First-principles data

Calculations on V_O+SH near the interface of amorphous HfO2 on amorphous In2O3 (within non-crystalline In2O3, 0.6 Å from interface no. 1) with TASK (remark: one site in one model; shallow levels aren't counted; the passivant doesn't stay bonded at the defect; includes a wider rearrangement of the stack) yield a stable charge with the Fermi level at the VBM of amorphous In2O3 of 3 e and a stable charge with the Fermi level at the CBM of amorphous In2O3 of 1 e.